DFT results

With harmonic transition-state theory on r2SCAN+rVV10//rev-vdW-DF2, we obtain for the reaction MoO2Br2* → MoOBr2* + O* on Mo(321) precovered with 10.8 O per nm² (1.11 nm² cell) (remark: the same calculation in rev-vdW-DF2 missed its lab check on clean surfaces' barriers; the barrier may be too high, as the path starts above the reactants' lowest state; the saddle has no imaginary mode on a rigid slab; the surface itself rearranges; the layer rearranges into a higher form than its reference, and a lower one may exist; may be too fast, as any rise to the separated fragments isn't counted) a log₁₀ of the reaction probability per gas-surface collision at 300 °C, without blocking by the layer of 0.0.

With harmonic transition-state theory on rev-vdW-DF2, we obtain for the reaction CH3OH* → CH2OH* + H* on Ru(0001) precovered with 2.9 PF3 per nm² (1.02 nm² cell) (remark: this method missed its lab check on clean surfaces' barriers; any barrier to entering the layer is left out) a log₁₀ of the reaction probability per gas-surface collision at 300 °C, without blocking by the layer of -1.4.